Simulation summary

Au3CuSn3 in R-3 was studied in DFT-r2SCAN, where its crystal density equals 10.84 g/cm3, its mean nearest-neighbour distance equals 2.718 angstrom, its unit cell dimension a equals 7.892 angstrom, its c equals 17.23 angstrom and its Cu–neighbour distance averaged over the 12 closest atoms equals 3.039 angstrom.
Within DFT (LDA), a neutral V_F center (next to 1 Li, 1 Na and 2 Y) in NaLiY2F8 in Cmcm (24-atom cell) is found to have a M_tot per cell of 1 Bohr magnetons and a largest on-site spin moment of 0.358 Bohr magnetons.
Rh6TiAl in Pmm2 was studied in DFT-r2SCAN, where its calculated band-gap energy equals 0.00 eV.
A neutral V_Ba center in barium yttrium oxide in Fd-3m (28-atom cell) was studied in HISS, where its calculated max. energy gap near EF equals 3.140 eV, its calculated energy separation between the highest filled and lowest empty states equals 1.710 eV, its M_tot per cell equals 2 Bohr magnetons and its largest on-site spin moment equals 0.511 Bohr magnetons.
A Ni_Cu center in V4AuCuC2 in P-6m2 (1 in 4) was studied in DFT-PBEsol, where its density of states N(E) averaged over approximately EF ± 0.4 eV equals 0.660 states/eV per atom.
Ni3GeSe4 (1 0 0) in I-42m (13.4 Å film) was studied in DFT-PBEsol, where its vacuum work function equals 4.73 eV.
Within DD-RSH-CAM, Mg2MnI6 in P-31m is found to have a calculated band-gap energy of 5.00 eV.
Hf3Ti5C2N4 in P1 was studied in DFT-PBEsol, where its density of states N(E) averaged over approximately EF ± 0.4 eV equals 0.349 states/eV per atom and its alloy formation enthalpy from the P1 parent compounds Hf4CN2 and Ti4CN2 equals 27.23 meV/atom.
AuCuAgIn4 in P1 was studied in DFT-r2SCAN, where its crystal density equals 9.234 g/cm3, its mean nearest-neighbour distance equals 2.780 angstrom, its Ag–neighbour distance averaged over the 10 closest atoms equals 2.851 angstrom and its Cu–neighbour distance averaged over the 10 closest atoms equals 2.831 angstrom.
A F_O center (3-fold site) in Na2MnTeO6 in R3 (1 in 24) was studied in DFT-r2SCAN, where its substitution energy E_sub equals -0.90 eV.
Within DFT-PBEsol, Se substituting for As (site 6 of 6) in GaAlBAs3 in Pm (1 in 24) is found to have a unit cell dimension a of 6.659 angstrom, a lattice constant b of 3.777 angstrom, a c of 9.298 angstrom and a volume change per atom of 0.381 %.
TiVNi2Si2Ge2 in Fmmm was studied in MACE-MPA-0 (machine-learned potential) (remark: doubtful: it relaxed to a cell whose proportions differ from the given one's by over 8%), where its bulk modulus equals 160 GPa.
A neutral V_La center (8-fold site) in La5SnGe2 in Fmmm (32-atom cell, from the pure elements) was studied in MACE-MPA-0 (machine-learned potential), where its defect formation enthalpy ΔHf equals 1.90 eV.
SnTe3 (1 0 0) in P4/nmm (6.6 Å film) was studied in PBEsol+D3 (remark: doubtful: it includes the strain energy of another functional's geometry), where its E_surf equals 0.57 J/m².
A Mn_Ti center in K2TiSnO6 in P4mm (1 in 4) was studied in DFT-r2SCAN, where its unit cell dimension a equals 3.708 angstrom, its c equals 11.19 angstrom, its mean distance between the dopant and the closest atom equals 1.579 angstrom and its volume change per atom equals -2.488 %.
A neutral V_Mg center (next to 10 Mg and 2 Zr) in Mg14ZrNi in P-6m2 (32-atom cell, from the pure elements) was studied in DFT-HSE06 (remark: doubtful: it includes the strain energy of another functional's geometry), where its defect formation enthalpy ΔHf equals 1.28 eV.